{"compound": "clean, distorted cubic TaN(100) surface", "system": "surface Ta atom (bonded to 5 N, and to C of the adsorbate; 0.6 Å below the adsorbate-free surface's top heavy atom; one of 2 alike) beside intact adsorbed benzene, θ = 0.65 nm⁻²", "method": "PBEsol ΔSCF on r²SCAN+rVV10 geometries", "remark": "its lab check passed, but had no case like this; the thin slab distorts; the surface is metastable, as it has a lower form; the slab is probably too thin, so it may be 0.4 eV off", "Ta 4f7/2 CLS relative to the substrate component [eV]": -0.27}